Simulation summary

compound  space group  case  theory  remark  result
CoPd(110) surface  Pmmm  8.5 Å thick layer  GGA-PBEsol  -  density of electronic states g(E) within roughly 0.2 eV on either side of the Fermi level 0.979 states/eV per atom; spin polarization near the Fermi level -62.90 %; maximum local spin moment 1.950 Bohr magnetons
Sc2Ta2GaAs  F222  (110) surface, 6.8 Å film  GGA-PBE  -  density of electronic states g(E) within roughly 0.2 eV on either side of the Fermi level 0.765 states/eV per atom
WMo2(001) surface  I4/mmm  9.4 Å thick layer  DFT-LDA  -  density of electronic states g(E) within roughly 0.2 eV on either side of the Fermi level 0.952 states/eV per atom
NbSiC2  P3m1  -  GGA-PBEsol  -  density of electronic states g(E) within roughly 0.2 eV on either side of the Fermi level 0.596 states/eV per atom; average band velocity magnitude at E_F 2.994 10⁵ m/s
B1 tantalum(IV) carbide(110) surface  -  11.0 Å thick layer  DFT-LDA  -  density of electronic states g(E) within roughly 0.2 eV on either side of the Fermi level 0.361 states/eV per atom
LiAg3(100) surface  I4/mmm  5.9 Å thick layer  DFT-LDA  doubtful  density of electronic states g(E) within roughly 0.2 eV on either side of the Fermi level 0.366 states/eV per atom
BiCu  P63/mmc  -  GGA-PBE  -  density of electronic states g(E) within roughly 0.2 eV on either side of the Fermi level 0.420 states/eV per atom; average band velocity magnitude at E_F 8.351 10⁵ m/s
bcc elemental chromium  -  -  WC  -  density of electronic states g(E) within roughly 0.2 eV on either side of the Fermi level 0.701 states/eV per atom; average band velocity magnitude at E_F 5.340 10⁵ m/s